Simulation summary

1. Ag3Al7 [C2/m, no. 12], (110) surface plane, thickness t = 11.5 Å: HSE06 (remark: doubtful: it includes the strain energy of another functional's geometry) surface energy γ 0.90 J/m²
2. LaYCo2 [Amm2, no. 38], (010) surface plane, thickness t = 10.0 Å: OFR2 WF 3.11 eV
3. PbCdSn2Te4 [C2/m], (010) surface, 11.1 Å film: GGA-PBEsol calculated band gap E_g 0.16 eV
4. BaMg2LaCo [P4/mmm], neutral La-on-Mg antisite, 30-atom cell: vdW-DF-cx DOS within ~0.4 eV of E_F 0.771 states/eV per atom
5. Mo2Ru3Ni [P3m1, no. 156]: HSE06 (remark: doubtful: it includes the strain energy of another functional's geometry) E_form 0.18 eV/atom
6. Fe2PtPdSi2 [P4mm, no. 99], Ru_Fe, 1/8 substitution: r²SCAN unit cell dimension a 3.565 Å, lattice parameter c 6.275 Å, average nearest-neighbor distance at the 8-coordinate dopant site 2.500 Å, relative variation of the volume per atom 1.969 %
7. Y2SiS [I41/amd, no. 141]: r²SCAN DOS within ~0.4 eV of E_F 0.215 states/eV per atom, arithmetic mean of the Voigt and Reuss shear moduli 54.55 GPa, E_VRH 132.9 GPa, single-crystal elastic constant C11 190.5 GPa, single-crystal elastic constant C12 25.52 GPa, single-crystal elastic constant C13 23.83 GPa
8. ZrTi4Co [P4/mmm, no. 123], (101) surface plane, thickness t = 11.4 Å: r²SCAN DOS within ~0.2 eV of E_F 0.962 states/eV per atom, spin polarization near the Fermi level 0.72 %, highest spin magnetic moment among all atomic sites 1.194 Bohr magnetons
9. Sr2Ag4BiSb3 [C222, no. 21], Ga_Sb (4-fold site), 1/9 substitution: r²SCAN (remark: doubtful) substitutional energy 0.34 eV
10. ScPdAg [Cmcm, no. 63], (010) surface plane, thickness t = 13.7 Å: HSE06 DOS within ~0.2 eV of E_F 0.552 states/eV per atom
11. Rh4Ni3Ge [I4/mmm, no. 139], (100) surface plane, thickness t = 5.7 Å: GGA-PBEsol WF 5.06 eV
12. Ta5Sn [Cmmm, no. 65]: GGA-PBEsol (remark: without LO-TO splitting) highest optical phonon frequency at Γ 213 1/cm